DFT results

1. In-Ga-Zn oxide (amorphous, 2:1:2 metal atomic ratio), hydroxyl's H at an O vacancy holding two H (charge +2): HSE06 on r2SCAN geometries (remark: such values missed their lab check, which had only other elements; a learned potential made the glass; some sites aren't minima in HSE06; some sites include a lasting rearrangement of the glass) size of the quadrupole coupling C_Q of ²H (mean over 7 sites) 0.222 MHz, size of the quadrupole coupling C_Q of ²H (lowest of 7 sites) 0.153 MHz, size of the quadrupole coupling C_Q of ²H (highest of 7 sites) 0.275 MHz, scatter (1σ) of the size of the quadrupole coupling C_Q of ²H (over 7 sites) 0.044 MHz
2. amorphous Ga-Zn oxide (Ga:Zn = 5:1), hydroxyl's H at interstitial H (charge -1; with two electrons trapped on metals): LAK on r2SCAN geometries (remark: such values missed their lab check, which had only other elements; a learned potential made the glass; some sites may ionize in a larger cell; some sites aren't minima in HSE06; most sites include a lasting rearrangement of the glass) size of the quadrupole coupling C_Q of ²H (mean over the 7 sites where its O is bonded to 1 Ga and 1 Zn) 0.275 MHz
3. amorphous In-Ga-Zn oxide (In:Ga:Zn = 1:1:2), hydroxyl's H at an O vacancy holding two H (charge +2): r2SCAN (remark: such values missed their lab check, which had only other elements; a learned potential made the glass; some sites include a lasting rearrangement of the glass) size of the quadrupole coupling C_Q of ²H (mean over 8 sites) 0.258 MHz, size of the quadrupole coupling C_Q of ²H (lowest of 8 sites) 0.202 MHz, size of the quadrupole coupling C_Q of ²H (highest of 8 sites) 0.306 MHz, scatter (1σ) of the size of the quadrupole coupling C_Q of ²H (over 8 sites) 0.042 MHz
4. In-Ga-Zn oxide (amorphous, 3:1:1 metal atomic ratio), H on metal at an O vacancy holding one H (charge +1): r2SCAN (remark: such values missed their lab check, which had only other elements; a learned potential made the glass; some sites include a lasting rearrangement of the glass) size of the quadrupole coupling C_Q of ²H (mean over the 4 sites where it's bonded to 1 In and 1 Zn) 0.046 MHz